Crystal	Symmetry	System	Method	Remark	Result
amorphous oxide with a metal composition of In:Ga:Zn = 2:3:1	-	O atom (bonded to 2 Ga and 1 Zn at 1.82 to 2.04 Å), quenched, defect-free, sample ID 6	r²SCAN with semicore states	such values missed their lab check; a learned potential made the glass	quadrupole coupling C_Q of ¹⁷O 5.54 MHz
α-cristobalite SiO2(101) with 4.9 single silanols per nm²	-	reaction O-H* + Fe(acac)3 → O-Fe(acac)2* + Hacac (first ligand exchange), 1.63 nm² cell	ωB97M-V//r²SCAN+rVV10	not checked against measurements	adsorption energy before reaction (negative if bound) -1.40 eV; reaction energy (from the separated reactants to the separated products) -0.49 eV; reaction energy (from the separated reactants to the separated products, at the best site found) -0.80 eV; reaction energy (from the separated reactants to the adsorbed products, before desorption) -1.28 eV; desorption energy of the gaseous product 0.79 eV
bixbyite In2O3	Ia-3	Na on In's site, C2-symmetric In site, charge -2, no free-carrier scattering, 1e20 defects/cm³	HSE06 (partly with r²SCAN force constants) + T-matrix and Boltzmann transport	the same calculation in r2SCAN missed its lab check on dopants that give free carriers; the defect's scattering is probably a little low; the change in the bonds probably reaches beyond the atoms calculated	reduction of the lattice thermal conductivity at 300 K 8.1 %; added thermal resistivity at 300 K 6.9 m K/kW
a parallel bilayer of GaSe-type AlSe on GaSe with its upper layer shifted 7/12 of the cell's long diagonal from AbbA AbbA stacking	-	sites lettered from the bottom, anions in capitals, strained to a common lattice, AbbA BccB is at 1/3	r²SCAN+rVV10	not checked against measurements	energy relative to AbbA BccB stacking 7.17 meV per unit cell; interlayer spacing between the facing atomic planes 3.402 Å; electrostatic potential step (vacuum above minus below) 35.9 mV
Cu	Fm-3m	Co-Co pair (Co on Cu's site), 108-site supercell	RPBE on rescaled r²SCAN geometries	the same calculation in r2SCAN missed its lab check on indium's pairs in Cu and Ag	binding energy (of the most stable configuration found, positive if they attract) 0.175 eV
Mo(110) (clean)	-	band of the rock of CH3 bonded to N (the 3rd highest in wavenumber of 4 such; one mode per cell) at the reacting site before the step NMe2* → NMe* + CH3* (earlier: NMe2 is adsorbed alone), in-plane cell area of 1.1 nm²	rev-vdW-DF2	such values missed their lab check in r2SCAN+rVV10	harmonic wavenumber 1040 cm-1
gaseous Nb(SiMe3)F4	-	name: tetrafluoro(trimethylsilyl)niobium	ωB97X-D3(BJ)	-	Hirshfeld charge on the Nb atom 0.91 e; Hirshfeld charge on the trimethylsilyl ligand 0.08 e; least positive Hirshfeld charge on one F atom -0.25 e; most positive Hirshfeld charge on one F atom -0.24 e
HCOOH* → CHOH* + O* on Ru(101̄5) at a DMPD precoverage of 1.2 nm⁻²	-	1.69 nm² cell, dmpd: 2,4-dimethylpentadienyl	harmonic transition-state theory on optB88-vdW//rev-vdW-DF2	the same calculation in rev-vdW-DF2 missed its lab check on clean surfaces' barriers	log10 of the forward rate constant in s⁻¹ (200 °C) 4.8; log10 of the forward rate constant in s⁻¹ (300 °C) 6.2; log10 of the forward rate constant in s⁻¹ (400 °C) 7.3; log10 of the backward rate constant in s⁻¹ (300 °C, per site at unit coverages) -0.2
3C-GaP	-	chromium at the gallium position (CrGa), most stable geometry for each charge state	r2SCAN meta-GGA	not checked against measurements	lowest principal value of the elastic dipole (positive if it expands the crystal) (charge 0) -2.4 eV; middle principal value of the elastic dipole (positive if it expands the crystal) (charge 0) -2.0 eV; highest principal value of the elastic dipole (positive if it expands the crystal) (charge 0) 4.4 eV
amorphous In-Ga oxide (In:Ga = 1:1)	-	O atom (neighbours Ga at 1.96 Å (which has 4 O), Ga at 2.00 Å (4 O), In at 2.15 Å (5 O), In at 2.23 Å (6 O); 2.98 Å from the defect) at an O vacancy (charge +2; the missing O was bonded to 1 In and 2 Ga; nearest metals In at 2.2 Å, Ga at 2.4 Å, Ga at 2.8 Å, In at 2.9 Å and In at 3.4 Å), 1 eV broadening, energy scale calibrated to ZnO's measured peak	LAK with a full core hole on r²SCAN geometries	such values missed their lab check; a learned potential made the glass; includes a lasting rearrangement of the glass	onset of the O K-edge absorption (where the cross-section reaches 0.25 Mb) 532.52 eV; centroid of the O K-edge absorption (over 528 to 548 eV) 538.50 eV; peak energy of the O K-edge absorption (1st of 2 peaks) 534.0 eV; peak energy of the O K-edge absorption (2nd of 2 peaks) 539.7 eV
HfO2	Pca21	Si on Hf's site next to a vacancy of O, charge -1, spin 1/2, on the O site with 3 Hf at a mean 2.10 Å, about C1 symmetry, nucleus: Si with 2 O at 1.74 to 1.75 Å, part of the defect and with the most spin	r²SCAN on HSE06 geometries	the electron may be partly the host's own	net spin on the atom (in its Voronoi cell) 0.491 electrons
reaction Rh(CH2CHCHCH2)(Cp)* → Rh(CH2CHCHCH2)* + (Cp)* on Rh(100)	-	-	RPBE//rev-vdW-DF2	this method puts whole depositions too far uphill; an adsorbate's ring lies on the surface, and has nearly left its metal	reaction energy (each species adsorbed separately) -1.05 eV
bare InP(110)	-	C atom (bonded to 3 H and N; one of 8 alike) of intact adsorbed Hf(NMe2)4, coverage 0.68 per nm²	r²SCAN ΔSCF on r²SCAN+rVV10 geometries	not checked against measurements	core-level C 1s binding-energy shift (relative to C bonded to 3 H and N in gaseous Hf(NMe2)4, a mean over 8 such atoms) -0.51 eV; initial-state part of the C 1s shift (relative to C bonded to 3 H and N in gaseous Hf(NMe2)4, a mean over 8 such atoms) 1.10 eV; final-state (screening) part of the C 1s shift (relative to C bonded to 3 H and N in gaseous Hf(NMe2)4, a mean over 8 such atoms) -1.61 eV
gaseous Ni(NMe2)2	-	name: bis(dimethylamido)nickel	binary-encounter-Bethe (BEB) theory on G0W0 levels//ωB97X-D3(BJ)	not checked against measurements; a ground state's spin is unsure	peak total electron-impact ionization cross section 21.4 Å²; electron energy at the peak of the ionization cross section 80 eV
thermally driven ALD of Ni₂Al₃ on (101̄1)-oriented, Al-terminated Ni₂Al₃ with [Ni(acac)2] pulsed first, AlI₃ second and H₂ third	-	doses: 10 Pa for 2 s then 100 Pa for 10 s then 100 Pa for 10 s, with 5 s purges, acac: acetylacetonate	a mean-field microkinetic model on rev-vdW-DF2 (worse than guessing on published processes)	this model missed its lab check; the precursor already loosens a ligand as it lands; the model has no sink for the precursor's carbon, so any that stays limits growth; saturation is unsure, as dense layers rebuild the surface; no growth of Ni2Al3, with solid C favoured; that may be false, as this functional puts deposition too far uphill	net Al growth per cycle (200 °C) 0.00 atoms/nm²; net Ni growth per cycle (200 °C) 0.00 atoms/nm²; net Al growth per cycle (300 °C) 0.00 atoms/nm²; net Ni growth per cycle (300 °C) 0.00 atoms/nm²; net Al growth per cycle (400 °C) 0.00 atoms/nm²; net Ni growth per cycle (400 °C) 0.00 atoms/nm²
Si(100)-(2×1) surface with every surface dimer terminated by one Br per atom	-	etch step (*Si)2(*SiBr)SiBr + H(g) → (*Si)(*SiBr)SiHBr + *Si• (H• breaking the Si-Si back bond), surface area of 1.18 nm² per cell	HSE06-D3(BJ)//r²SCAN+rVV10 with a ωB97M-V cluster correction	not checked against measurements	adsorption energy before reaction (negative if bound) 0.00 eV; reaction energy (from the separated reactants to the product) -0.78 eV
CH3OH adsorbed on Ir(211) precovered with 1.6 (Cp) per nm²	-	1.82 nm² cell	r²SCAN+rVV10//rev-vdW-DF2	the same calculation in rev-vdW-DF2 missed its lab check on clean surfaces; the clean surface's cell may differ in width	change in adsorption energy from the clean surface (positive if weaker) 0.14 eV
clean (112̄0) surface of the 4H polytype of SiC	-	surface Si atom (bonded to 3 C, and to C of the adsorbate; 0.1 Å below the adsorbate-free surface's top heavy atom; Si-C 1.82 to 1.92 Å, Si-adsorbate C 1.91 Å) beside intact adsorbed aniline, coverage = 0.93/nm2	HSE06 ΔSCF on r²SCAN+rVV10 geometries	-	core-level Si 2p3/2 binding energy (from the vacuum level of the adsorbate-free surface, calibrated to one measured line) 105.34 eV; core-level Si 2p3/2 binding-energy shift (relative to the substrate's own line) -0.22 eV
fluorinated (1̄11)-oriented slab of monoclinic ZrO₂ with 18.0 × 10¹⁴ fluorine atoms per cm²	-	reaction ZrH2* + F* + H2(g) → ZrH3* + HF(g) at a top Zr atom (originally bonded to 6 F; already out on the surface, 6.4 Å from its lattice site), rebuilt surface, 1.33 nm² simulation cell	RPBE//r²SCAN+rVV10	not checked against measurements; includes a rearrangement of the surface; the surface has many rebuilt forms, and lower ones may exist; the surface is metastable, as it has a lower form	reaction energy of the ligand's uptake 1.34 eV
gaseous Cu(hfac)	-	name: (hexafluoroacetylacetonato)copper	G0W0@ωB97X-D3(BJ)//ωB97X-D3(BJ)	not checked against measurements	binding energy of occupied level 25 (counted from the highest, with levels of like energy grouped) 25.6 eV; binding energy of occupied level 26 (counted from the highest, with levels of like energy grouped) 32.7 eV; binding energy of occupied level 27 (counted from the highest, with levels of like energy grouped) 38.3 eV; binding energy of occupied level 28 (counted from the highest, with levels of like energy grouped) 41.0 eV
AlH(N(CH3)2)2 adsorbed on Al-terminated D023-ZrAl3(110)	-	-	rev-vdW-DF2	-	shortest bond from adsorbate Al to surface Al 2.63 Å; shortest bond from adsorbate Al to surface Zr 2.79 Å; shortest bond from adsorbate N to surface Al 2.08 Å; shortest bond from adsorbate H to surface Al 1.78 Å; longest Al-N bond length within the adsorbate 1.97 Å; C-N bond length within the adsorbate 1.48 Å
Mn monomer on Hf(0001)	-	-	transition-state theory on r²SCAN+rVV10 with PBEsol's prefactor	this method missed its lab check on barriers; the adatom is metastable, as it's lower once it enters or rearranges the surface; the slab's magnetism may be an artefact	rate per path of hopping in the easiest direction (25 °C) 1.5e+10 s⁻¹; rate per path of hopping in the easiest direction (100 °C) 3.8e+10 s⁻¹
gaseous CoF(iPr-amd)	-	name: (N,N'-diisopropylacetamidinato)fluorocobalt	G0W0@ωB97X-D3(BJ)//ωB97X-D3(BJ)	not checked against measurements	binding energy of occupied level 31 (counted from the highest, with levels of like energy grouped) 14.3 eV; binding energy of occupied level 32 (counted from the highest, with levels of like energy grouped) 14.4 eV; binding energy of occupied level 33 (counted from the highest, with levels of like energy grouped) 14.4 eV; binding energy of occupied level 34 (counted from the highest, with levels of like energy grouped) 14.5 eV; binding energy of occupied level 35 (counted from the highest, with levels of like energy grouped) 15.0 eV; binding energy of occupied level 36 (counted from the highest, with levels of like energy grouped) 15.0 eV
freestanding ZrO₂ membrane with (101) faces and 8 cation layers, derived from the polar oIII polymorph (Pca2_1)	-	polar axis ∥ c, 1×2 cell (74 Å²), OH⁻ adsorption on the (+) face and H⁺ adsorption on the (−) face, 1 each per cell	r²SCAN+rVV10	not checked against measurements; includes the effect of the field from its faces' net charge; the bare film is only metastable	energy change from the bare film (per pair of charges put on the faces, taking up H2O, negative if favorable) -3.809 eV
a-In-Ga-O (cation ratio In:Ga = 1:5)	-	Ga atom (bonded to 4 O; 3.91 Å from the defect) at an O vacancy (charge +2; the missing O was bonded to 1 In and 2 Ga; nearest metals Ga at 2.5 Å, In at 2.7 Å, In at 3.4 Å, Ga at 3.6 Å and Ga at 3.7 Å)	r2SCAN meta-GGA	such values missed their lab check; a learned potential made the glass; includes a lasting rearrangement of the glass	quadrupole coupling C_Q of ⁷¹Ga 22.5 MHz; field-gradient asymmetry η 0.75
gas-phase formation of Pt(PH₂)F₅ and HF from PtF₆ and PH₃ by protonolysis	-	-	ωB97X-D3(BJ)	-	Pt-F distance (reacting bond in the first reactant) 1.82 Å; Pt-F Mayer bond order (reacting bond in the first reactant) 0.93; Hirshfeld charge on the Pt in the first reactant 1.05 e; H-P distance (reacting bond in the second reactant) 1.42 Å; H-P Mayer bond order (reacting bond in the second reactant) 0.98
gaseous TeMePh	-	name: methyl(phenyl)tellurium	G0W0@ωB97X-D3(BJ)//ωB97X-D3(BJ)	not checked against measurements	binding energy of occupied level 20 (counted from the highest, with levels of like energy grouped) 23.6 eV; binding energy of occupied level 21 (counted from the highest, with levels of like energy grouped) 26.3 eV
orthorhombic NiSi	Pnma, no. 62	unsupported 1.28-nm-thick nanosheet with (100) faces, made, 20 atomic layers thick, terminated on each side by Si 0.87 Å above the next Ni plane before relaxation, ordered top-side Cl adsorption at 5.4×10¹⁴ atoms/cm²	RPBE on rescaled r²SCAN geometries	not checked against measurements	adsorption energy per Cl atom (against ½ Cl2, negative if bound, without zero-point energy) -1.85 eV
amorphous Al2O3 between TiN(001) electrodes	-	Ti atom (bonded to 6 N at 2.01 to 2.26 Å; bonded to the added N; in the electrode's outer plane) at N on O's site (2.1 Å into the amorphous Al2O3 from the electrode's outer plane) in a stack	LAK ΔSCF on r²SCAN geometries	atoms' shifts narrowly missed their lab check; one small model of the interface; the stack has a lower, rebuilt form	core-level Ti 2p binding-energy shift (relative to the same atom without the defect) 0.26 eV
Gd-substituted polar orthorhombic HfO₂ with Gd on 6.25% of cation sites and 1.56% of the O sites vacant to compensate it	-	(111) thin film under -3% biaxial strain, one quasirandom Hf₃₀Gd₂O₆₃ supercell	DFT-LDA	not checked against measurements; 4f levels left out	calculated band gap (counting any defect levels) 3.26 eV
clean (101) facet of anatase-phase TiO₂	-	ordered monolayer of the carboxylic acid C7HF5O2 (R-COOH → RCOO* + H*, R = pentafluorophenyl, H* on a surface anion), grafting density 2.07 molecules/nm², 2 per simulation cell	rev-vdW-DF2	not checked against measurements	reaction energy per molecule (from the uncoated surface and the gas, negative if favourable) -1.63 eV; reaction energy per area (from the uncoated surface and the gas, negative if favourable) -3.4 eV/nm²
N vacancy near the heterointerface of Al₀.₅Ga₀.₅N grown pseudomorphically on GaN(0001)	-	4.1 Å into the Al0.5Ga0.5N from interface 2, the N face, (000-1), of GaN against Al0.5Ga0.5N, at a site bonded to 2 Al + 2 Ga, Fermi level at the VBM of GaN, against N2 molecules	HISS	one site in one model; not checked against measurements	formation energy (charge +3) 0.38 eV; formation energy (charge +2) 1.19 eV; formation energy (charge +1) 1.95 eV; formation energy (charge 0) 5.54 eV; formation energy (charge -1) 9.43 eV